DFT results

PBEsol+D3 run on ordered Sb2Se1.5S1.5 in Cm finished: mixing enthalpy with respect to R-3m Sb2S3 and R-3m Sb2Se3 = 7.136 meV per atom
DFT-PBEsol run on Fe2As in P4/nmm, Ni substituting for Fe (12-fold site), 1 in 16 finished: substitution energy E_sub = -0.17 eV
rev-vdW-DF2 run on CdI2-type FeBr2, 2D sheet, 5-layer stack finished: ⟨dNN⟩ = 2.602 angstrom, thickness between the outermost atoms = 27.98 angstrom, mean spacing of neighbouring layers = 6.241 angstrom
MACE-MPA-0 (machine-learned potential) run on Ge3C in R3m, neutral missing Ge atom (v_Ge) (next to 1 C), 28-atom supercell, Ge-rich conditions finished: formation enthalpy = 0.01 eV
DFT-PBE run on HfTe2, 2D sheet finished: work function = 4.75 eV
DFT-PBEsol run on Al3Ga3P2As3Sb in Cm finished: conduction-band effective mass = 0.18 mₑ
DFT (LDA) run on ordered CsPbCl1.5IBr0.5 in Pmmm (remark: doubtful: the cell and its end members may not have kept one structure) finished: mixing enthalpy with respect to Pmmm Cs2Pb2Cl3Br3 and Pmmm Cs2Pb2Cl3I3 = 5.750 meV per atom
PET-OMat-S (machine-learned potential) run on ordered Mg1.5CdZn0.5BeS4 in P2 finished: ΔHf = -1.02 eV per atom